DFT results

Hf2O5Sc2Se2 (I4/mmm, #139), at a pressure of 4 GPa; r²SCAN+rVV10; electron effective mass 0.59 m_e
MgO3Zn2 (C2/m, #12), +0.8% uniaxial strain parallel to [100]; PBEsol; distance from Mg to its farthest first-shell neighbor 2.113 Å; average Poisson strain -0.227 %
Ag2NbO6Ta (P4/m, #83); HSE06@PBE; computed smallest direct gap 3.074 eV
AlMnO3 (P-1, #2), biaxial ε∥ = -1.2%, (001) plane; PBE; max. atomic spin moment ms 3.507 μB; strain-induced change in total energy 3.556 meV per atom; average in-plane stress (tensile positive) -4.617 GPa
In2NP (P-6m2, #187); PET-OMat-S (machine-learned potential) (remark: doubtful: it includes the strain energy of another functional's geometry); ΔEf 0.69 eV atom⁻¹
cubic NZr, biaxial ε∥ = +4.5%, (110) plane; SevenNet-l3i5 (machine-learned potential) (remark: without LO-TO splitting); highest optical phonon frequency at Γ 416 cm^-1
Sb4SeTe5 (Cm, #8), at a pressure of 3 GPa; r²SCAN+D3(BJ); a 14.91 Å; cell length b 4.149 Å; lattice parameter c 9.453 Å; volumetric mass density 6.859 g cm⁻³; average nearest-neighbor distance ⟨dNN⟩ 2.812 Å; d_min(Sb–first shell) 2.634 Å
C8PbSi7 (R3m, #160); AM05; computed VBM–CBM gap 0.00 eV
Al3AsGaSb3 (Cm, #8), biaxial ε∥ = -2%, (100) plane; LDA; cell volume per atom 26.3 Å³/atom
Au2HgSiTe4 (I-42m, #121); WC (remark: without LO-TO splitting); highest optical phonon frequency at Γ 327 cm^-1
CuSbSr (P6_3/mmc, #194), +2% uniaxial strain parallel to [0001]; PBEsol (remark: doubtful); electronic density of states near the Fermi level (within about 0.2 eV) 0.115 states/eV per atom
GdYBr6, sheet, +1% biaxial strain in its plane; r2SCAN; max. atomic spin moment ms 6.765 μB
eta2-AlCu (C2/m), started as C2/m; PBE+D3 (remark: doubtful: it includes the strain energy of another functional's geometry); ΔEf -0.22 eV atom⁻¹; vs measured: formation enthalpy = -9.8 kcal/mol (298 K)
Ge2HfO8Si (Pmmm, #47); PBE; hole effective mass (harmonic mean over directions) 1.820 m_e
C15 ZrZn2 (Fd-3m); r²SCAN+SOC (remark: without LO-TO splitting); highest optical phonon frequency at Γ 268 cm^-1
MgSc2S4 (Fd-3m); WC; lowest Γ-point phonon frequency excluding acoustic modes (imaginary reported as negative) 81.50 cm^-1
AuInMn2 (P4/mmm, #123); MACE-MPA-0 (machine-learned potential); maximum phonon frequency at Γ (simulation cell) 182.8 cm^-1
WMoTe4, sheet; HSE06; computed VBM–CBM gap 1.48 eV
AlO4RbV (Cm, #8); r2SCAN; max. atomic spin moment ms 0.890 μB
YAl4BN6 (P3m1); PBE (remark: doubtful); electron effective mass 0.46 m_e
MgO4Zn3 (Cm, #8), ε_biax = -4.5% in the (100) plane, all other strains zero; PBE; hole effective mass (harmonic mean over directions) 0.772 m_e; average in-plane stress (tensile positive) -15.47 GPa
Hf5ZrN6 (P-62m); WC; electronic density of states near the Fermi level (within about 0.4 eV) 0.265 states/eV per atom
CTa (P6_3/mmc, #194), atoms initially in the NiAs-type arrangement; PBE; computed VBM–CBM gap 0.00 eV
AlO3Sc (R3, #146); MACE-MPA-0 (machine-learned potential); ΔEf -3.35 eV atom⁻¹
thortveitite-type O7Si2Y2; GW (G₀W₀@PBE); computed VBM–CBM gap 6.87 eV
C6GeSi5 (P3m1, #156); PBE; static relative permittivity 10.6
BaHfO6SrTi (F-43m, #216); r2SCAN; electron effective mass 0.69 m_e
Fe2NiPt (Pmmm, #47), keeping the Ru2PtNi lattice; PBEsol; magnetic moment 1.64 Bohr magnetons per atom
Mn4Mo6Ru5 (P4_2/mnm, #136); PBE; a 9.462 Å; lattice parameter c 4.855 Å
ZnSnO2 (P4mm); HSE06; computed smallest direct gap 2.564 eV
F4K2Mn (I4/mmm, #139), biaxial ε∥ = +1%, (001) plane; SevenNet-l3i5+D3(BJ) (machine-learned potential); strain-induced change in total energy 0.856 meV per atom; average in-plane stress (tensile positive) 0.792 GPa
Pb2SSe, sheet, -1.5% biaxial strain in its plane; PBE0@PBE; computed VBM–CBM gap 2.21 eV